{"formula": "bare TiN(100)", "case": "reaction [C6H6N]* + TiBr4 → Br* + [C6H6N]TiBr3 at a full inhibitor layer of aniline (bound by aniline → C6H6N* + ½ H2; 4.5 per nm²), 1.78 nm² cell", "xc": "r²SCAN+rVV10", "remark": "not checked against measurements; other bonds change too", "reaction energy before product desorption, relative to the separated reactants [eV]": 0.31, "reaction energy from the separated reactants to the separated products [eV]": 1.08}
{"formula": "aminated m-HfO₂(001) slab carrying bridge-bonded NH₂ (3.8 nm⁻²) and bridge-bonded OH (3.8 nm⁻²)", "case": "reaction [C4H9S]* + HfCl4 → Cl* + [C4H9S]HfCl3 at a full inhibitor layer of butanethiol (bound by BuSH + NH2* → C4H9S* + NH3; 3.8 per nm²), 1.06 nm² of surface per supercell", "xc": "ωB97M-V//r²SCAN+rVV10", "remark": "not checked against measurements; in the adsorbed product the ligand only bridges to the surface; the slab has a lower form", "reaction energy before product desorption, relative to the separated reactants [eV]": 0.07}
{"formula": "W(110) (clean surface)", "case": "reaction [C6H5N]H* + Hf(NMe2)4 → [C6H5N]Hf(NMe2)3* + HNMe2 (Hf(NMe2)4 = tetrakis(dimethylamido)hafnium) at a full inhibitor layer of aniline (bound by aniline → C6H6N* + ½ H2; 2.7 per nm²), less one molecule per cell,, 1.48 nm² of surface per supercell", "xc": "optB88-vdW//r²SCAN+rVV10", "remark": "not checked against measurements", "reaction energy before product desorption, relative to the separated reactants [eV]": -1.16, "reaction energy from the separated reactants to the separated products [eV]": -1.15}
{"formula": "amorphous SiO2 with 4.1 OH per nm²", "case": "reaction C6H6O3P* + H* → PhPO3H2 at a full inhibitor layer of phenylphosphonic acid (bound by PhPO3H2 + OH* → PC6H6O3* + H2O; 3.4 per nm²), 1.45 nm² cell", "xc": "HSE06-D3(BJ)//r²SCAN+rVV10", "remark": "r2SCAN+rVV10 missed its lab check on layers' densities and losses; one patch of a glass that a learned potential made; the slab has a lower form", "reaction energy with products adsorbed [eV]": 2.24, "ΔE_rxn (separated products) [eV]": 3.72, "gaseous product desorption energy [eV]": 1.49}
{"formula": "Cu(111) (clean surface)", "case": "reaction C4H3S* + H2O → thiophene + OH* at a full inhibitor layer of thiophene (bound by thiophene → C4H3S* + ½ H2; 4.7 per nm²), 1.48 nm² of surface per supercell", "xc": "RPBE//r²SCAN+rVV10", "remark": "r2SCAN+rVV10 missed its lab check on layers' densities and losses; the reference surface relaxed to a lower form; the surface rearranged as it relaxed", "reaction energy before product desorption, relative to the separated reactants [eV]": -0.62, "reaction energy from the separated reactants to the separated products [eV]": -1.23, "gaseous product desorption energy [eV]": -0.61}